* HgCu2GeSe2Te2 in Fmm2, +0.8% biaxial strain in the (010) plane: r²SCAN (remark: without LO-TO splitting) maximum zone-center phonon frequency (no LO-TO splitting) 237 cm-1
* NiPdBaSi in R3m: MACE-MPA-0 (machine-learned potential) (remark: without LO-TO splitting) maximum zone-center phonon frequency (no LO-TO splitting) 299 cm-1
* ordered CsNi2Se1.5S0.5 in Amm2: r²SCAN (remark: without LO-TO splitting) maximum zone-center phonon frequency (no LO-TO splitting) 295 cm-1
* Al2PdCuHf2 in C2/m: SevenNet-0 (machine-learned potential) (remark: without LO-TO splitting) maximum zone-center phonon frequency (no LO-TO splitting) 387 cm-1
* TaW2Si2C5 in P3m1: PBEsol (remark: without LO-TO splitting) maximum zone-center phonon frequency (no LO-TO splitting) 766 cm-1
* ordered SrZr0.5Ti0.5O3 in C2/m, -1.6% biaxial strain in the (001) plane: r²SCAN (remark: without LO-TO splitting) maximum zone-center phonon frequency (no LO-TO splitting) 836 cm-1
* GaAuNi2 in P4/mmm, +1.2% biaxial strain in the (001) plane: r²SCAN (remark: without LO-TO splitting) maximum zone-center phonon frequency (no LO-TO splitting) 235 cm-1
* AlRu2Mo in P4/mmm: PBEsol (remark: without LO-TO splitting) maximum zone-center phonon frequency (no LO-TO splitting) 352 cm-1
* Ba2HfO4 in I4/mmm, on the lattice of Ba2GeO4: PBEsol (remark: without LO-TO splitting) maximum zone-center phonon frequency (no LO-TO splitting) 698 cm-1
* SrRaSeTe in R3m: PBEsol (remark: without LO-TO splitting) maximum zone-center phonon frequency (no LO-TO splitting) 134 cm-1
* Pt2TiS2Se4 in P3m1, at 1 GPa: rVV10 (remark: without LO-TO splitting) maximum zone-center phonon frequency (no LO-TO splitting) 306 cm-1
* Al3Pt4Ti in I4/mmm: HSEsol (remark: without LO-TO splitting) maximum zone-center phonon frequency (no LO-TO splitting) 400 cm-1